Task: estimate the ωB97M-V/SMD//B3LYP-D4 result for the aqueous cleavage of the Si-Si bond of Si(SiH3)2(OH)-SiH3 (a cluster model of silicon) by F⁻ (6 further explicit waters, etchant at 1 mol/L, associative path) (remark: this method missed its lab check; in ωB97M-V/SMD it lies below a neighboring minimum, so is no barrier from that side).
Answer: Gibbs energy of the third transition state relative to the separated reactants (H transfer, 25 °C) 49.0 kJ/mol

Q: What does ωB97M-V/SMD//B3LYP-D4 give for the aqueous reaction Si(NH$_{2}$)$_{2}$(OH)-NHSiH$_{3}$ + H$_{2}$PO$_{4}$⁻ (Si–N scission, SiN_x cluster model) (with 3 extra explicit water molecules and 1 M etchant, via an associative route) (remark: this method missed its lab check; the vibrations don't confirm a saddle)?
A: The Gibbs energy of the third transition state relative to the separated reactants (Si-N breaks, 25 °C) is 1.6 kJ/mol.